With r2SCAN meta-GGA, we obtain for RaSi2Zn2 (space group I4/mmm) a formation energy per atom of -0.24 eV per atom.